First-principles data

formula; functional; result
GaN/AlxGa1−xN (x = 0.625) heterostructure on GaN(10−10); HSE06 with spin–orbit coupling; "conduction band discontinuity ΔE_c (positive if higher in Al0.625Ga0.375N) 0.624 eV; calculated band gap of GaN 3.22 eV; calculated band gap of Al0.625Ga0.375N 4.29 eV"
InxGa1−xSb (x = 0.25)/In0.25Al0.4375Ga0.3125Sb heterostructure on GaSb(001); HSE06 with spin–orbit coupling; "conduction band discontinuity ΔE_c (positive if higher in In0.25Al0.4375Ga0.3125Sb) 0.461 eV; valence band discontinuity ΔE_v (positive if higher in In0.25Ga0.75Sb) 0.185 eV; calculated band gap of In0.25Ga0.75Sb 0.400 eV; calculated band gap of In0.25Al0.4375Ga0.3125Sb 1.05 eV"
GaAs/Al0.1875Ga0.8125As0.5P0.5 heterostructure on GaAs(001); HSE06 with spin–orbit coupling; "conduction band discontinuity ΔE_c (positive if higher in Al0.1875Ga0.8125As0.5P0.5) 0.237 eV; valence band discontinuity ΔE_v (positive if higher in GaAs) 0.257 eV; calculated band gap of GaAs 1.30 eV; calculated band gap of Al0.1875Ga0.8125As0.5P0.5 1.80 eV"
ZnTe/MgSe1−xTex (x = 0.5625) heterostructure on GaSb(001); HSE06 with spin–orbit coupling; "conduction band discontinuity ΔE_c (positive if higher in MgSe0.4375Te0.5625) -0.0594 eV; valence band discontinuity ΔE_v (positive if higher in ZnTe) 0.915 eV; calculated band gap of ZnTe 1.96 eV; calculated band gap of MgSe0.4375Te0.5625 2.81 eV"
InxGa1−xP (x = 0.5)/In0.5Al0.25Ga0.25As0.625P0.375 heterostructure on GaAs(001); HSE06 with spin–orbit coupling; "conduction band discontinuity ΔE_c (positive if higher in In0.5Al0.25Ga0.25As0.625P0.375) -0.152 eV; valence band discontinuity ΔE_v (positive if higher in In0.5Ga0.5P) -0.295 eV; calculated band gap of In0.5Ga0.5P 1.94 eV; calculated band gap of In0.5Al0.25Ga0.25As0.625P0.375 1.49 eV"
In0.5Ga0.5As0.5Sb0.5/InxAl1−xAs (x = 0.5) heterostructure on InP(001); HSE06 with spin–orbit coupling; "conduction band discontinuity ΔE_c (positive if higher in In0.5Al0.5As) 0.190 eV; valence band discontinuity ΔE_v (positive if higher in In0.5Ga0.5As0.5Sb0.5) 0.830 eV; calculated band gap of In0.5Ga0.5As0.5Sb0.5 0.409 eV; calculated band gap of In0.5Al0.5As 1.43 eV"
InxGa1−xAs (x = 0.125)/AlAs1−xSbx (x = 0.125) heterostructure on AlAs0.875Sb0.125(001); HSE06 with spin–orbit coupling; "conduction band discontinuity ΔE_c (positive if higher in AlAs0.875Sb0.125) 0.376 eV; valence band discontinuity ΔE_v (positive if higher in In0.125Ga0.875As) 0.368 eV; calculated band gap of In0.125Ga0.875As 1.00 eV; calculated band gap of AlAs0.875Sb0.125 1.74 eV"
In0.1875Al0.0625Ga0.75As/Al0.375Ga0.625As0.125P0.875 heterostructure on GaAs(001); HSE06 with spin–orbit coupling; "conduction band discontinuity ΔE_c (positive if higher in Al0.375Ga0.625As0.125P0.875) 0.134 eV; valence band discontinuity ΔE_v (positive if higher in In0.1875Al0.0625Ga0.75As) 0.502 eV; calculated band gap of In0.1875Al0.0625Ga0.75As 1.12 eV; calculated band gap of Al0.375Ga0.625As0.125P0.875 1.76 eV"